AM05 predicts that La3Cr2N6 in I4/mmm (spins ferromagnetic) has a magnetic moment of 0.17 μB/atom.
EAM (force field) predicts that Al6Au6Ti in Immm (remark: doubtful: it relaxed to a cell whose proportions differ from the given one's by over 8%) has a bulk modulus of 103 GPa.
SevenNet-l3i5+D3(BJ) (machine-learned potential) gives ordered In0.5Ga0.5P0.5Sb0.5 in R3m (-1.5% strain applied along the [11-20] axis) an energy relative to the unstrained cell of 0.967 meV/atom and a uniaxial stress, positive in tension of -0.763 GPa.
DFT (LDA) predicts that C8H6I4 in P-1 (at 4.5 GPa) has a volume of 13.1 Å³/atom.